gaseous In(MeCp)Me⁻, singlet, rearranged, anion of: methyl(methylcyclopentadienyl)indium
functional: ωB97X-D3(BJ)
shortest indium–carbon distance: 2.311 Å

gaseous InMe2(tBu)⁻, doublet, anion of: (tert-butyl)dimethylindium
functional: ωB97X-D3(BJ)
length of the shortest bond between central In and ligand C: 2.229 Å
longest In–C distance from the central atom to a ligand: 2.252 Å
min ∠C-In-C: 106 deg
largest C–In–C bond angle: 109 deg

gaseous In(allyl)⁺, doublet, cation of: (allyl)indium
functional: ωB97X-D3(BJ)
length of the shortest bond between central In and ligand C: 2.884 Å
longest In–C distance from the central atom to a ligand: 2.952 Å

gaseous In(allyl)Me2⁺, doublet, cation of: (allyl)dimethylindium
functional: ωB97X-D3(BJ)
length of the shortest bond between central In and ligand C: 2.092 Å
longest In–C distance from the central atom to a ligand: 2.881 Å
∠C–In–C: 162 deg
smallest C-In-allyl angle: 98 degrees
largest C-In-allyl angle: 100 degrees

gaseous InMe3(C2H4)⁻, doublet, anion of: (ethylene)trimethylindium
functional: ωB97X-D3(BJ)
length of the shortest bond between central In and ligand C: 2.211 Å
longest In–C distance from the central atom to a ligand: 3.080 Å
min ∠C-In-C: 111 deg
largest C–In–C bond angle: 112 deg
smallest C-In-C2H4 angle: 100 degrees
largest C-In-C2H4 angle: 122 degrees

gaseous InCpMe2
functional: PBE0-D3(BJ)
shortest In-C bond length (center to ligand): 2.137 Å
longest In–C distance from central atom to ligand: 3.315 Å
IAO atomic charge at the In centre: 1.00 e
QTAIM atomic charge q(In) at the central atom: 1.25 e